Compound, Case, Functional, Remark, "Free-surface segregation energy from its most stable form, off the lattice sites beside an empty Cu site, in bulk CuAl2 (negative if bound) (solute on the TiN fracture surface) [eV]"
S-for-Cu substitution at the Al-terminated θ-CuAl2(001)‖TiN(001) coincidence interface, "one solute per 0.72 nm² of interface, lattice-matched at 1:4 surface cells with a 0° twist, mismatch strain of 0.3% and 0.3% taken up by TiN", r²SCAN, "not checked against measurements; an idealized interface, with no sites tried inside the TiN", -1.05